{"compound": "YTiGe(100) slab", "space_group": "P4/nmm, no. 129", "system": "10.0 Å film", "method": "MACE-MPA-0 (machine-learned potential)", "surface energy [J/m2]": 1.46}
{"compound": "In₄AlP₃As₂", "space_group": "Cm, no. 8", "method": "PBEsol", "theoretical band gap [eV]": 0.57}
{"compound": "K₃Mn₂Cl₇", "space_group": "I4/mmm, no. 139", "system": "neutral K vacancy (VK) (12-fold site), 24-atom cell, from the pure elements", "method": "PBE", "formation energy [eV]": 3.31}
{"compound": "SrCaOsH₆", "space_group": "F4̄3m, no. 216", "method": "r²SCAN", "volume [Å³/atom]": 11.4}